First-principles data

- C15H12O4 (P2_1): r2SCAN+rVV10 electron band mass 13.00 mₑ